DFT results

bilayer of GaSe-type GaInS2 (S-In-Ga-S from the bottom) on PtSe2 in AbC BccB stacking, atomic planes listed from the bottom, A/B/C for anions, layers strained to share one in-plane unit cell; rev-vdW-DF2 (remark: not checked against measurements); electrostatic potential jump from the vacuum below to the vacuum above: 337.2 mV; rigid-layer shear mode frequency: 13.3 cm-1; rigid-layer breathing mode frequency: 27.3 cm-1
a bilayer of PtSSe (S-Pt-Se from the bottom) on SnS2 in AbC AcB stacking, sites lettered from the bottom, anions in capitals, strained to a common lattice; optB86b-vdW (remark: not checked against measurements); electrostatic potential jump from the vacuum below to the vacuum above: 702.4 mV; rigid-layer shear mode frequency: 16.8 cm-1; rigid-layer breathing mode frequency: 31.0 cm-1